r²SCAN gives Cs2CaCd2Te4 (C2/m) a formation enthalpy of -1.18 eV atom⁻¹.